Simulation summary

Ge-I, Ga on a lattice site complexed with P on a lattice site, at the measured lattice, charge 0, atom: Ge with 1 P at 2.40 Å and 3 Ge at 2.46 to 2.47 Å, 2.4 Å from the defect
functional: r2SCAN
ground-state q_Bader(Ge): 0.16 e
defect-induced change in the Bader charge on germanium: 0.16 e